Computed values

VS<sub>2</sub> (P-3m1); PBE+D3(BJ); average DOS within approximately ±0.2 eV of the Fermi level: 0.686 states/eV per atom; mean carrier speed at the Fermi energy: 3.405 10⁵ m/s
CsCl-type CoSi (Pm-3m); vdW-DF; average DOS within approximately ±0.2 eV of the Fermi level: 0.886 states/eV per atom; mean carrier speed at the Fermi energy: 2.503 10⁵ m/s; DOS spin polarization near E<sub>F</sub>: -54.64 %; maximum local spin moment: 0.490 μ_B
Ru<sub>3</sub>Sb (Pm-3m); r2SCAN meta-GGA; average DOS within approximately ±0.2 eV of the Fermi level: 1.567 states/eV per atom
InGaBi<sub>2</sub> (P-4m2), (001)-oriented surface, d<sub>slab</sub> = 4.7 Å; PBE+D4 (remark: doubtful: the k-mesh, or the interpolation on it, may be too coarse); average DOS within approximately ±0.2 eV of the Fermi level: 0.225 states/eV per atom
D022 TiAl<sub>3</sub>, (100)-oriented surface, d<sub>slab</sub> = 7.6 Å; RPBE; average DOS within approximately ±0.2 eV of the Fermi level: 0.735 states/eV per atom
AgIn, (100)-oriented film, thickness ≈ 12 Å, indexed as {101} in the underlying tetragonal cell, Au substituted for the outermost In; GGA-PBE (remark: doubtful); average DOS within approximately ±0.2 eV of the Fermi level: 0.339 states/eV per atom
Au, (110)-oriented film, ~13 Å thick, outermost Au replaced by Pd; GGA-PBEsol (remark: doubtful); average DOS within approximately ±0.2 eV of the Fermi level: 0.437 states/eV per atom
Ni<sub>2</sub>CuAl<sub>3</sub> (Cmmm), (010)-oriented surface, d<sub>slab</sub> = 6.1 Å; GGA-PBEsol; average DOS within approximately ±0.2 eV of the Fermi level: 0.476 states/eV per atom